Calculated properties

Ga6Se2Te7 in C2/m by r2SCAN+rVV10 (remark: doubtful: it includes the strain energy of another functional's geometry) → E_f -0.28 eV/atom
HoAgS2 in I41/amd by MACE-MPA-0 (machine-learned potential) → E_f -1.31 eV/atom
InGaAsSb in P3m1 by DFT (PBE) → E_f -0.16 eV/atom
Sn2Zn2Se3Te in P4/mmm by DFT-LDA → E_f -0.27 eV/atom